Simulation summary

Rb2CuTaTe4 (Fddd) | r²SCAN+rVV10 | enthalpy of formation: -0.74 eV atom⁻¹
YIrS3 (Cmcm) | r2SCAN | enthalpy of formation: -1.41 eV atom⁻¹
SrAg4Sb2 (R-3m) | PBEsol | enthalpy of formation: -0.32 eV atom⁻¹
BiV2Te3I (P3m1) | r²SCAN+D4 | enthalpy of formation: -0.53 eV atom⁻¹
Hf2Te (P4/nmm) | r²SCAN+rVV10 | enthalpy of formation: -0.58 eV atom⁻¹
Ti2AlGeSi2 (Amm2) | r2SCAN | enthalpy of formation: -0.53 eV atom⁻¹
TiV2WO10 (Pc) | r2SCAN | enthalpy of formation: -2.62 eV atom⁻¹
HfNbC2 (R-3m) | PBEsol | enthalpy of formation: -0.83 eV atom⁻¹
LaYMgO4 (Pnma) | r2SCAN | enthalpy of formation: -3.39 eV atom⁻¹
NaCa3IrO6 (R-3c) | r2SCAN | enthalpy of formation: -2.35 eV atom⁻¹
CuZnGeO4 (C222_1) | HSE06 | enthalpy of formation: -1.39 eV atom⁻¹
CaB2 (P6/mmm) | r²SCAN+rVV10 | enthalpy of formation: -0.23 eV atom⁻¹
Na7TlCl8 (R-3m) | r²SCAN+rVV10 | enthalpy of formation: -2.02 eV atom⁻¹
LiCdSiO3(OH) (P2_1) | r²SCAN+D4 | enthalpy of formation: -2.11 eV atom⁻¹
NiCo2Ta3Te6 (P31m) | r²SCAN+rVV10 | enthalpy of formation: -0.37 eV atom⁻¹
LiZn4AlSi6S6 (Cmc2_1) | PBEsol | enthalpy of formation: -0.61 eV atom⁻¹